Task: estimate the DFT-r2SCAN result for CaYMg14 (space group P4/mmm).
Answer: hyperbolic spectral bandwidth Δ(ħω) 0.00 eV and absorptive part ε_2 of the interband dielectric function averaged from 800 to 2500 nm 70